r²SCAN on HSE06 geometries gives the Zr_La–v_O pair in A-La₂O₃ (charge +2, spin 1/2, on the O site with 4 La at a mean 2.39 Å, about C3v symmetry, nucleus: La with 7 O at 2.35 to 2.79 Å, 3.72 Å from the atom with the most spin) (remark: hardly checked against measurements for such a metal; the orbital term is left out, and may be large; the isotropic part lacks core polarization) an isotropic part of the ¹³⁹La hyperfine tensor of 32.7 MHz and an anisotropic HF constant b of ¹³⁹La (defined by A∥ = a + 2b) of 3.55 MHz.